O7 Sc1 Si2 Y1 in C2, #5 / GGA-PBEsol (remark: doubtful) / E_form: -3.28 eV per atom
Ag3 Br2 Cl1 in P-6m2, #187 / GGA-PBEsol (remark: without LO-TO splitting) / highest Γ-point phonon frequency: 165 cm-1
O8 Si3 Ti1 in R-3m, #166, ordering with R3m symmetry, 12% of pairs unlike / GGA-PBEsol / volume per atom: 18.6 Å³/atom
Au6 In1 Sn1 in P4/mmm, #123 / MACE-MPA-0 (machine-learned potential) / c11: 111.8 GPa / c12: 96.35 GPa / c13: 96.45 GPa / c33: 111.3 GPa / c44: -0.95 GPa
ordered AlP0.5As0.5 in P3m1, #156 / HSE06@PBE / calculated lowest direct band-gap energy E_dir: 2.990 eV
AlTaN2O in Fmmm / MACE-MPA-0 (machine-learned potential) / lowest optical phonon frequency at Γ (imaginary shown as negative): -353.8 cm-1
B2 TaRu / GGA-PBE (remark: doubtful: it includes the strain energy of another functional's geometry) / energy relative to the P4/mmm phase: 34.83 meV atom⁻¹
Co2P in Fm-3m, +2.25% biaxial strain in the (001) plane / r²SCAN / lowest optical phonon frequency at Γ (imaginary shown as negative): 281.4 cm-1
Al1 N3 Sc1 Y1 in P3m1, #156 / AM05 (remark: doubtful: the gap is so narrow that the bands may be inverted) / CBM effective mass: 0.28 m₀
H2 O2 Zn1, isolated sheet, both in-plane lattice constants changed by +2% / HSE / electron affinity (EA): 1.18 eV
Mg2CdHg3O6 in R3, +2% biaxial strain in the (0001) plane, other dimensions held / GGA-PBEsol / mean nearest-neighbour distance: 2.095 Å / minimum distance from Cd to its nearest neighbors: 2.169 Å / longest Cd–neighbour distance in the first coordination sphere: 2.260 Å
TlAuS2 in P63/mmc / r²SCAN / density of electronic states g(E) within roughly 0.2 eV on either side of the Fermi level: 0.691 states/eV per atom
CuPt-ordered In0.5Ga0.5P / GGA-PBEsol / mass density: 4.506 g/cc / mean nearest-neighbour distance: 2.402 Å / unit-cell edge length a: 3.998 Å / c-axis lattice parameter: 19.68 Å / mean distance between the gallium site and the 4 closest atoms: 2.402 Å
O2 Si1 in I-4m2, #119, (100)-plane biaxial strain: +1.5%, cell clamped out of plane / PET-OMat-S+D3(BJ) (machine-learned potential) / strain energy per atom: 4.595 meV atom⁻¹ / ⟨σ∥⟩ (tension positive): 2.288 GPa
FeOCl-type TiNBr, -0.75% isotropic strain within the (001) plane / LDA+U (remark: doubtful) / directionally averaged hole effective mass (harmonic mean): 0.398 m₀
Al2 La1 O6 Ti1 in P-3m1, #164 / SevenNet-0 (machine-learned potential) / E_form: -2.93 eV per atom
L10 FePd, at 1.5 GPa / r²SCAN (remark: doubtful: it includes the strain energy of another functional's geometry) / enthalpy difference with respect to the CsCl-type structure: -106.7 meV atom⁻¹
CrVPt2Cd2 in Cm / optB88-vdW / density of electronic states g(E) within roughly 0.4 eV on either side of the Fermi level: 0.921 states/eV per atom / highest spin magnetic moment among all atomic sites: 3.492 μ_B
ZrTiSi4 in Amm2 / GGA-PBE / density of electronic states g(E) within roughly 0.2 eV on either side of the Fermi level: 0.235 states/eV per atom
ordered In0.25Ga0.25Al0.5N in P3m1, #156, ε = +3% along [0001], all other strain components zero / GW (G₀W₀@PBE) / calculated electronic band gap: 1.74 eV
Br2 Sn1 in P-3m1, #164 / rev-vdW-DF2 / mass density: 4.536 g/cc / mean nearest-neighbour distance: 3.013 Å / unit-cell edge length a: 4.322 Å / c-axis lattice parameter: 6.304 Å / mean distance between the tin site and the 6 closest atoms: 3.013 Å [observed: Br2 Sn1 (Pnma): density 4.923 g/cm³]
O6 Pb2 Ru1 Zr1 in P4/mmm, #123 / r2SCAN+rVV10 (remark: doubtful: it includes the strain energy of another functional's geometry) / E_form: -1.97 eV per atom
Al5 As5 Ga1 P1 in Cm, #8, in the InAl5PAs5 lattice / r2SCAN+D4 (remark: doubtful) / CBM effective mass: 0.33 m₀
Sc3Y2N5 in Immm / GGA-PBEsol / E_form: -1.92 eV per atom
ScGaN2 in R-3m, +1% biaxial strain in the (0001) plane / PET-OMat-S (machine-learned potential) / volume per atom: 10.8 Å³/atom
B2 C2 Cd3 Pb3 in P-6m2, #187 / SCAN (remark: doubtful: it includes the strain energy of another functional's geometry) / E_form: 1.18 eV per atom
ordered Sn0.5Ge0.5 in P6_3mc, #186 / GGA-PBEsol (remark: doubtful) / density of electronic states g(E) within roughly 0.2 eV on either side of the Fermi level: 0.037 states/eV per atom
BaMnS3 in P63/mmc / GGA-PBE / net magnetization: 0.59 μB/atom
Hf1 S1 Se3 Sn1 in P3m1, #156 / PBE+D3(BJ) / E_form: -0.88 eV per atom
SbOF in P21/c / PBE+D3(BJ) / calculated electronic band gap: 2.95 eV
ordered Ge0.25Si0.75O2 in P3, #143, at 1.5 GPa / r²SCAN / volume per atom: 15.5 Å³/atom
Co1 Pt1 in Pm-3m, #221 / GGA-PBEsol / net magnetization: 1.13 μB/atom [observed: Co1 Pt1 (tetragonal, P4/mmm): saturation moment per atom 1.18 μB]